Simulation summary

DFT (r2SCAN) gives Ru₄WSc₃ (R3̄m) a lightness (L*) of 79, a CIE 1976 a* coordinate of 0.00, a CIELAB b* (+ yellow, − blue) of 2 and a chroma (C*ab) of 2.
r2SCAN+rVV10 predicts that beta-CuI (P3̄m1) has an energy spacing of the two uppermost valence bands of 0.00 eV.
DFT (r2SCAN) gives InLiSiO₄ (Pnma) a band gap pressure coefficient of 55.1 meV/GPa, a computed slope of Eg versus the natural logarithm of volume of -6.19 eV, a computed direct band gap deformation potential ∂Eg,dir/∂ln V of -6.26 eV and an incompressibility K of 112 GPa.
DFT (r2SCAN) gives Ca3RhIn2 (C2/c) an average QTAIM atomic volume of Ca of 16.4 Å3, an average QTAIM atomic volume of Rh of 30.2 Å3 and an average QTAIM atomic volume of In of 41.3 Å3.
DFT (r2SCAN) gives CuVSi₂ (P4/nmm) a V 3d partial density of states at the Fermi level per eV per V atom of 0.59, a Cu 3d partial density of states at the Fermi level per eV per Cu atom of 0.022 and a Si 3p partial density of states at the Fermi level per eV per Si atom of 0.026.
r2SCAN+rVV10 predicts that ClO2F (Cc) has an electron effective mass of 5.60 mₑ.
r2SCAN+rVV10 gives TaF₅ (Pnma) an atomisation energy per atom including spin-orbit effects of 5.52 eV atom⁻¹.
DFT (r2SCAN) predicts that RhMn₂Zr₃ (P4/mmm) has a ρλ product along the least favorable axis of 86.1 ×10⁻¹⁶ Ω m².
r2SCAN+rVV10 gives InPb₂Br₅ (P2₁/c) a Vzz at the In nucleus of 2.10 ×10²¹ V/m², an EFG asymmetry (In) of 0.92, an absolute value of eQV_zz/h at the indium nucleus of 39.3 MHz and a highest ν_NQR(In) of 6.08 MHz.
r2SCAN+U gives VLiCl₃ (C2/m) a NN Li–Cl separation of 2.32 Å and a NN V–Cl separation of 2.48 Å.
DFT (r2SCAN) predicts that Sc₃Sb₂S (P3̄m1) has a density of states at the Fermi energy of 0.32 per eV per atom.
DFT (r2SCAN) predicts that the 193Ir Mössbauer effect in IrMgF₆ (P312) has an Ir IS vs. Ir metal of -1.81 mm/s.
r2SCAN+rVV10 gives BaSr2MgSe4 (Cmcm) a NN Mg–Se separation of 2.52 Å, a NN Sr–Se separation of 3.01 Å and a NN Ba–Se separation of 3.36 Å.
r2SCAN+rVV10 predicts that Ag3TcCl7 (Cm) has a spacing between the uppermost valence band and the next one of like spin of 0.10 eV.
DFT (r2SCAN) predicts that SnAlAg₃ (P2₁/m) has an optical absorption per unit volume of a small spherical particle in water between 400 and 700 nm of 12 μm²/μm³ and an optical absorption per unit volume of a small spherical particle in water between 700 and 1350 nm of 2.8 μm²/μm³.
r2SCAN+rVV10 predicts that C6H12N2O7P2 (P-1) has an E_f of -0.87 eV atom⁻¹.
r2SCAN+U predicts that Ca3LaCr2Ti2O12 (P1) has an E_f of -3.18 eV atom⁻¹.
DFT (r2SCAN) predicts that Cu₄Y₃Ge₂ (P6̄2m) has a modulus of rigidity (G) of 49.3 GPa, a Young's modulus of 126 GPa, a lateral contraction ratio ν of 0.28, a density ρ of 6.72 g/cm³, an incompressibility K of 94.9 GPa and an A^U of 0.58.
DFT (r2SCAN) gives Am₂NaK₃O₆ (C2/c) a volume per atom of 16.2 Å^3/atom.
hybrid DFT (HSE06) predicts that NaKI₂ (R3̄m) has a computed Eg^dir of 4.85 eV, a computed Eg (with SOC) of 4.50 eV and a computed minimum vertical band gap in the presence of SOC of 4.50 eV.
DFT (r2SCAN) gives Sr2Pt (P-62m) a ρλ product along the least favorable axis of 84.9 ×10⁻¹⁶ Ω m².
DFT (r2SCAN) predicts that Sn₂PtMg₆ (Immm) has a wavelength of the reflectance dip of 570 nm and a reflectance R(λ_dip) of 37 %.
DFT (r2SCAN) predicts that Zr₄ScN (C2/c) has a computed electronic band gap of 0.00 eV.
r2SCAN shifted to the HSE06 gap predicts that Bi₂TmO₄I (P4/mmm) (remark: 4f levels left out) has a computed onset energy in excess of the band gap Eg of 0.56 eV, an E_onset (direct absorption, α = 10/μm) of 3.62 eV, a linear absorption coefficient (direct transitions, 589 nm) of 0.00 per μm and a theoretical maximum power conversion efficiency of a 0.5 μm thick solar cell from direct absorption of 5.6 %.